Simulation summary

## intermetallic Ti₂PtAl₃(100) surface [Cmmm], t_film = 9.5 Å
DFT-LDA results
remark: doubtful: it includes the strain energy of another functional's geometry
surface energy: 2.18 J/m²

## intermetallic Y₃NiCu₂Al₃(10-10) surface [P-62m], t_film = 18.0 Å
rMS-RPBEl results
remark: doubtful: it includes the strain energy of another functional's geometry
surface energy: 1.39 J/m²

## laurionite-type SrHOI(010) surface, t_film = 10.5 Å
MACE-MPA-0 (machine-learned potential) results
surface energy: 0.47 J/m²

## intermetallic Ti₃Ru(010) surface [Cmcm], t_film = 13.3 Å
HSE results
remark: doubtful: it includes the strain energy of another functional's geometry
surface energy: 2.06 J/m²

## intermetallic Fe₇Co₂(0001) surface [P-3m1], t_film = 7.3 Å
GGA-PBEsol results
surface energy: 3.29 J/m²

## SrAgCrTe₃ (strontium silver chromium telluride) [P2₁/m], (001) slab, t_film = 9.4 Å
r²SCAN results
surface energy: 0.37 J/m²

## intermetallic YGa₆(101) surface [P4/nbm], t_film = 4.6 Å
DFT-LDA results
remark: doubtful: it includes the strain energy of another functional's geometry
surface energy: 1.06 J/m²

## SrAuCuGe₂ (strontium gold copper germanide) [I-4m2], (100) slab, t_film = 6.5 Å
PET-OMat-S (machine-learned potential) results
surface energy: 0.76 J/m²

## intermetallic CrFe₂Rh₃(010) surface [Cmmm], t_film = 5.6 Å
GGA-PBEsol results
remark: doubtful
surface energy: 2.81 J/m²

## Pb₂SnS₂Te(11-20) surface [P-3m1], t_film = 4.3 Å
r²SCAN results
surface energy: 0.15 J/m²

## Ba₃O₂ (barium oxide) [I4₁md], (110) slab, t_film = 10.9 Å
HSE results
remark: doubtful: it includes the strain energy of another functional's geometry
surface energy: 0.22 J/m²

## intermetallic Ti₄MoIr₃(100) surface [I4/mmm], t_film = 6.6 Å
r2SCAN+SOC results
remark: doubtful: it includes the strain energy of another functional's geometry
surface energy: 2.48 J/m²

## Pb3Sn2SeTe4 [I4/mmm], (001) surface, 15.8 Å film
r2SCAN+rVV10 results
remark: doubtful: it includes the strain energy of another functional's geometry
surface energy: 0.36 J/m²

## RhAl3 [P63/mmc], (11-20) surface, 8.5 Å film
MS0 results
remark: doubtful: it includes the strain energy of another functional's geometry
surface energy: 1.36 J/m²

## Zr2Zn2GaAl [P-6m2], (11-20) surface, 8.5 Å film
PET-MAD-S 1.6 (machine-learned potential) results
surface energy: 1.73 J/m²

## Sr₂GeO₄(010) surface [Fddd], t_film = 7.8 Å
rigid-ion Morse (force field) results
surface energy: 0.84 J/m²

## intermetallic AgCuAl(010) surface [P2₁/m], t_film = 11.0 Å
WC results
remark: doubtful: it includes the strain energy of another functional's geometry
surface energy: 1.24 J/m²

## NiWO₄ (nickel tungsten oxide) [P2/c], (110) slab, t_film = 7.1 Å
GGA-PBEsol results
remark: not the ground state
surface energy: 0.80 J/m²

## intermetallic CoAgAl₂(10-10) surface [P-3m1], t_film = 9.8 Å
r²SCAN results
surface energy: 1.00 J/m²

## Mg₂SeTe(10-10) surface [R-3m], t_film = 10.4 Å
HSE results
surface energy: 0.71 J/m²

## B2 VRu(110) surface [Pm-3m], t_film = 4.2 Å
SOGGA results
remark: doubtful: it includes the strain energy of another functional's geometry
surface energy: 2.73 J/m²

## InTeS₂(11-20) surface [R-3m], t_film = 5.7 Å
r²SCAN results
surface energy: 0.39 J/m²

## intermetallic FeCo₃Pd₃(010) surface [Imm2], t_film = 7.1 Å
EAM (force field) results
surface energy: 1.81 J/m²

## intermetallic YCu₄Al₂(101) surface [I4/mmm], t_film = 4.0 Å
r2SCAN+SOC results
remark: doubtful: it includes the strain energy of another functional's geometry
surface energy: 1.64 J/m²

## HfVGe (hafnium vanadium germanide) [P4/nmm], (001) slab, t_film = 14.4 Å
r2SCAN+SOC results
surface energy: 2.36 J/m²

## HfTi4C5 [C2/m], (110) surface, 8.8 Å film
r²SCAN results
surface energy: 3.70 J/m²

## Ti2TaGe [P4/mmm], (110) surface, 9.4 Å film
r²SCAN results
surface energy: 1.91 J/m²

## intermetallic Co₄PtNi(11-20) surface [P6/mmm], t_film = 8.0 Å
HSE results
remark: doubtful: it includes the strain energy of another functional's geometry
surface energy: 1.62 J/m²

## intermetallic MgTaPt₂(110) surface [P4/mmm], t_film = 6.1 Å
r2SCAN+SOC results
remark: doubtful: it includes the strain energy of another functional's geometry
surface energy: 2.02 J/m²

## Ca6AuZn5 [Cmmm], (010) surface, 15.3 Å film
r²SCAN results
surface energy: 0.76 J/m²

## Cr₃B₂ (chromium boride) [P4/mbm], (101) slab, t_film = 7.6 Å
SevenNet-l3i5 (machine-learned potential) results
surface energy: 4.37 J/m²

## intermetallic YbAu₃(001) surface [Pmmn], t_film = 10.4 Å
GGA-PBEsol results
surface energy: 1.13 J/m²